Simulation summary

- 4H-SiC, Mn_{Si}, 4H structure, k site of the Si sublattice, defect charge -2, 5 unpaired spins, scattering by free electrons and holes omitted, mean over crystal directions: PBEsol (partly with r2SCAN force constants) + T-matrix and Boltzmann transport (remark: the same calculation in r2SCAN missed its lab check on dopants that give free carriers; the defect's scattering is probably a little low; leaves out scattering by the defect's spin or reorientation) number density of defects degrading the 300 K lattice thermal conductivity by 10% 3.4e+18 cm⁻³, number density of defects degrading the 300 K lattice thermal conductivity by 50% 7.9e+19 cm⁻³